DFT results

At the r2SCAN meta-GGA level, Au migration by the interstitial mechanism in HfSiO4 [I41/amd] (path: the lowest for long-range travel along one line, charge -1) (remark: a rival form or path lies close; not checked against measurements) shows a migration volume (positive if pressure raises the barrier) of 0.8 Å^3, a strain derivative of the migration barrier for biaxial strain in the (001) plane (tensile positive) of -57 meV/%, a (∂Em/∂ε)_min over orientations, uniaxial stress along [100], tension positive of -70 meV/% and a (∂Em/∂ε)_max over orientations, uniaxial stress along [100], tension positive of 16 meV/%.

According to HSE06 hybrid DFT, migration of the vanadium interstitial in rhombohedral LaAlO₃ (path: the lowest for long-range travel along one line, charge +2) (remark: rough, as the host's stress is far from linear; a rival form or path lies close; not checked against measurements) has a migration volume (positive if pressure raises the barrier) of 1.8 Å^3.

According to HSE06 hybrid DFT, migration of the Mg interstitial in alpha-quartz GeO₂ (path: the lowest for long-range travel along one line, charge +2) (remark: a rival form or path lies close; not checked against measurements) has a migration volume (positive if pressure raises the barrier) of 4.6 Å^3, a strain derivative of the migration barrier for biaxial strain in the (001) plane (tensile positive) of -47 meV/%, a (∂Em/∂ε)_min over orientations, uniaxial stress along [100], tension positive of -34 meV/% and a (∂Em/∂ε)_max over orientations, uniaxial stress along [100], tension positive of 16 meV/%.

At the HSE06 hybrid DFT level, migration of the Ni interstitial in sinoite (Si₂N₂O) (path: the lowest for long-range travel along one line, charge 0) (remark: a rival form or path lies close; not checked against measurements) shows a migration volume (positive if pressure raises the barrier) of 3.2 Å^3, a strain derivative of the migration barrier for biaxial strain in the (001) plane (tensile positive) of -32 meV/% and a change in migration barrier per unit tensile strain, uniaxial stress along [100] of -1 meV/%.

According to HSE06 hybrid DFT, migration of the B interstitial in fluorite CaF₂ (path: the lowest for long-range travel, charge -1) (remark: a rival form or path lies close; not checked against measurements) has a migration volume (positive if pressure raises the barrier) of -0.2 Å^3.

At the DFT (PBEsol) level, Au-vacancy-assisted migration of Au-site Ga in fcc Au (path: the lowest for long-range travel) (remark: a rival form or path lies close; this method missed its lab check) shows a migration volume (positive if pressure raises the barrier) of 2.1 Å^3, a strain derivative of the migration barrier for biaxial strain in the (111) plane (tensile positive), minimum over orientations of -38 meV/%, a strain derivative of the migration barrier for biaxial strain in the (111) plane (tensile positive), maximum over orientations of 25 meV/%, a (∂Em/∂ε)_min over orientations, uniaxial stress along [100], tension positive of -41 meV/% and a (∂Em/∂ε)_max over orientations, uniaxial stress along [100], tension positive of 18 meV/%.

At the HSE06 hybrid DFT level, Zn-vacancy-assisted migration of Zn-site Sn in sphalerite (ZnS) (path: the lowest for long-range travel, charge 0) (remark: a rival form or path lies close; not checked against measurements) shows a migration volume (positive if pressure raises the barrier) of 4.9 Å^3, a strain derivative of the migration barrier for biaxial strain in the (001) plane (tensile positive), minimum over orientations of -47 meV/%, a strain derivative of the migration barrier for biaxial strain in the (001) plane (tensile positive), maximum over orientations of 37 meV/%, a (∂Em/∂ε)_min over orientations, uniaxial stress along [110], tension positive of -27 meV/% and a (∂Em/∂ε)_max over orientations, uniaxial stress along [110], tension positive of 41 meV/%.

According to DFT (PBEsol), Ge migration by the vacancy mechanism in rock-salt ZrN [Fm-3m] (path: the lowest for long-range travel, on Zr's site, paired with a vacancy of Zr) (remark: a rival form or path lies close; not checked against measurements) has a migration volume (positive if pressure raises the barrier) of 7.1 Å^3, a strain derivative of the migration barrier for biaxial strain in the (001) plane (tensile positive), minimum over orientations of -235 meV/%, a strain derivative of the migration barrier for biaxial strain in the (001) plane (tensile positive), maximum over orientations of -173 meV/%, a (∂Em/∂ε)_min over orientations, uniaxial stress along [100], tension positive of -99 meV/% and a (∂Em/∂ε)_max over orientations, uniaxial stress along [100], tension positive of -46 meV/%.

According to r2SCAN meta-GGA, migration of the As interstitial in cubic GaP (path: the lowest for long-range travel, charge +1) (remark: a rival form or path lies close; not checked against measurements) has a migration volume (positive if pressure raises the barrier) of -1.5 Å^3, a strain derivative of the migration barrier for biaxial strain in the (001) plane (tensile positive), minimum over orientations of -11 meV/%, a strain derivative of the migration barrier for biaxial strain in the (001) plane (tensile positive), maximum over orientations of 38 meV/%, a (∂Em/∂ε)_min over orientations, uniaxial stress along [110], tension positive of -60 meV/% and a (∂Em/∂ε)_max over orientations, uniaxial stress along [110], tension positive of 57 meV/%.

According to DFT (PBEsol), Sc-vacancy-assisted migration of Sc-site La in C-type Sc₂O₃ (path: the lowest for long-range travel, charge -3) (remark: a rival form or path lies close; not checked against measurements) has a migration volume (positive if pressure raises the barrier) of -3.7 Å^3, a strain derivative of the migration barrier for biaxial strain in the (001) plane (tensile positive), minimum over orientations of 11 meV/%, a strain derivative of the migration barrier for biaxial strain in the (001) plane (tensile positive), maximum over orientations of 94 meV/%, a (∂Em/∂ε)_min over orientations, uniaxial stress along [110], tension positive of -52 meV/% and a (∂Em/∂ε)_max over orientations, uniaxial stress along [110], tension positive of 64 meV/%.

According to DFT (PBEsol), Hf migration by the interstitial mechanism in zinc-blende InP [F-43m] (path: the lowest for long-range travel, charge +4) (remark: the same calculation in r2SCAN missed its lab check) has a migration volume (positive if pressure raises the barrier) of 2.1 Å^3, a strain derivative of the migration barrier for biaxial strain in the (001) plane (tensile positive) of -8 meV/%, a (∂Em/∂ε)_min over orientations, uniaxial stress along [110], tension positive of -29 meV/% and a (∂Em/∂ε)_max over orientations, uniaxial stress along [110], tension positive of 21 meV/%.

According to DFT (PBEsol), Pd migration by the interstitial mechanism in theta-Al2O3 [C2/m] (path: the lowest for long-range travel along one line, charge +2) (remark: a rival form or path lies close; not checked against measurements) has a migration volume (positive if pressure raises the barrier) of 4.4 Å^3, a strain derivative of the migration barrier for biaxial strain in the (001) plane (tensile positive) of -255 meV/% and a change in migration barrier per unit tensile strain, uniaxial stress along [100] of -84 meV/%.